Simulation summary

The recoil ejection of HfF from the surface of bare m-HfO2(-111) surface with HF added (3.1 per nm²) (kick along the outward normal to the group HfF as a whole, which has 5 Hf-O bonds to the surface and whose Hf lies 2.23 Å below the highest atom, 1.31 nm² cell at 0 K) was studied in r²SCAN+rVV10 on r²SCAN geometries (remark: not checked against measurements), where its neutral HfF removal energy at frozen geometry equals 20.44 eV.

Within r²SCAN, the recoil ejection of SiH3 from the surface of HCl-modified H:Si(100)-(2×1) (5.1 added HCl/nm², originally one H per dimer atom) (kick along the outward normal to the group SiH3 as a whole, which has 1 Si-Si bond to the surface and whose Si lies 2.39 Å below the highest atom, 1.18 nm² cell at 0 K) (remark: this method missed its lab check on differences between elements' cohesive energies) is found to have a neutral SiH3 removal energy at frozen geometry of 2.84 eV.